Calculated properties

At the ωB97M-V/SMD//B3LYP-D4 level, the cleavage of the Si-N bond in Si(NH₂)F₂-N(SiH₃)₂ (Si3N4 cluster model) by aqueous HF in the presence of HCl (3 additional explicit water molecules, 1 M preassociated etchant, associative pathway) (remark: this method missed its lab check) shows an electronic energy of the third intermediate relative to the separated reactants (adduct) of -185.5 kJ/mol, an electronic energy of the fourth transition state relative to the separated reactants (H transfer) of -155.8 kJ/mol, an electronic energy of the fourth intermediate relative to the separated reactants (adduct) of -165.4 kJ/mol and an electronic energy of the product complex relative to the separated reactants of -163.6 kJ/mol. At the r²SCAN ΔSCF on r²SCAN+rVV10 geometries level, a C atom (bonded to H and 3 F) of intact adsorbed CHF3 on F-terminated m-HfO₂(-111) (18.3 F nm⁻²) (surface coverage 0.76 nm⁻²) (remark: not checked against measurements; the surface is metastable, as it has a lower form) shows a core-level C 1s binding-energy shift (relative to C bonded to H and 3 F in gaseous CHF3) of -0.29 eV, an initial-state part of the C 1s shift (relative to C bonded to H and 3 F in gaseous CHF3) of 0.96 eV and a final-state (screening) part of the C 1s shift (relative to C bonded to H and 3 F in gaseous CHF3) of -1.25 eV. According to a mean-field microkinetic model on r²SCAN+rVV10//rev-vdW-DF2 (worse than guessing on published processes), thermal ALD of NiSi on Ni/Si-terminated NiSi(010) (axes b < a < c) from Ni(iPr-amd)2, then SiH3N(CH3)2 (doses: 10 Pa for 2 s then 100 Pa for 10 s, with 5 s purges, iPr-amd: N,N'-diisopropylacetamidinate) (remark: this model missed its lab check; growth from the precursor alone may be false; the precursor already loosens a ligand as it lands; the model has no sink for the precursor's carbon, so any that stays limits growth; no growth of NiSi, with solid SiC favoured; that may be false, as this functional puts deposition too far uphill) has a net Ni growth per cycle (300 °C) of 0.00 atoms/nm², a net Si growth per cycle (300 °C) of 0.00 atoms/nm², a net Ni growth per cycle (400 °C) of 0.0094 atoms/nm² and a net Si growth per cycle (400 °C) of 0.019 atoms/nm². At the DFT-LDA level, rock-salt CaO with 4 Mg for Ca in 16 formula units (one quasi-random cell, stress-free, space group Cm, pseudocubic axes a ≤ b ≤ c) (remark: not checked against measurements; includes local shifts around the defects) shows a mean polar displacement of Ca along a of 0.001 Å, a mean polar displacement of Ca along b of 0.001 Å, a mean polar displacement of Ca along c of 0.008 Å and an ionic polarization from formal charges of 1.8 μC/cm². At the PBEsol ΔSCF on r²SCAN+rVV10 geometries level, a Si atom (in ClH2Si; bonded to 2 H and Cl, and to F of the surface) of reacted SiH2Cl2 (split into ClH2Si (on Al and F) and Cl (on Al)) on AlN(0001) with a 3:4 ratio of adsorbed F to top-layer Al (surface coverage 1.00 nm⁻²) (remark: not checked against measurements; the slab has an unscreened polarization field; other products may be lower) shows a core-level Si 2p3/2 binding-energy shift (relative to Si bonded to 2 H and 2 Cl in gaseous SiH2Cl2) of 0.89 eV. According to rev-vdW-DF2, bilayer MoSSe along the AbA BcB → AbA CaC sliding path (bottom layer S-Mo-Se, top layer Se-Mo-S, read upward) (under +2% biaxial strain, stacking listed bottom to top, anions in uppercase) (remark: not checked against measurements; sensitive to the choice of valence shells) has an energy of a shear domain wall (Frenkel-Kontorova model) of 0.871 eV/nm, an energy of a tensile domain wall (Frenkel-Kontorova model) of 1.404 eV/nm and a width of a tensile domain wall (Frenkel-Kontorova model) of 5.85 nm. At the RPBE ΔSCF on r²SCAN+rVV10 geometries level, a surface Si atom (bonded to H, 3 Co and 3 Si, and to Si of the adsorbate; 0.1 Å below the adsorbate-free surface's top heavy atom) beside intact adsorbed SiH3 on bare CoSi2(111), ending in a Si-Co-Si trilayer (coverage 0.91 per nm²) (remark: its lab check passed, but had no case like this) shows a core-level Si 2p3/2 binding energy (from the Fermi level, calibrated to one measured line) of 99.53 eV and a core-level Si 2p3/2 binding-energy shift (relative to the substrate's own line) of 0.03 eV. According to DLPNO-CCSD(T)/CBS//B3LYP-D4 plus ωB97M-V/SMD solvation with no outer waters and a literature proton hydration energy, the loss of H⁺ from the neutral complex [As(C₆H₄O₂)(OH)] to give [AsO(C₆H₄O₂)]⁻ in water (ligand, in any protonation state: catecholate) (remark: the same calculation in ωB97M-V/SMD missed its lab check; the method's mean absolute error on like measurements is 4.4 log units) has a pKa at 25 °C of 10.9.